DFT results

## Mo₄Se₃S₅ (Cm)
r2SCAN+D3(BJ) results
hole mass (harmonic mean over directions): 0.806 m_e